Calculated properties

Compound & Symmetry & System & Theory & Remark & Result \\
\hline
NiPtPdTe$_{6}$ & P312 & - & PBEsol+DMFT & - & largest screened d-shell local moment in the paramagnetic phase 0.116 μB; max. d-shell μ$_{inst}$ 1.022 μB; m*/m$_{band}$ 1.085 \\
Al$_{4}$Ni$_{2}$CoIr & R$\bar{3}$m & palladium on the iridium site (PdIr), 1/4 substitution & DFT-PBEsol & doubtful: two programs disagree under PBEsol & total spin moment per cell 2.388 μB \\
AuLaAsH & P3m1 & (11$\bar{2}$0)-oriented surface, 6.5 Å thin film & DFT-HSE06 & doubtful: it includes the strain energy of another functional's geometry & γ$_{surf}$ 0.71 J/m² \\
Ga$_{2}$In$_{2}$S$_{3}$Se & Cm & ultrathin sheet, layer count 1 & EV93 & doubtful & VBM depth below vacuum 5.92 eV \\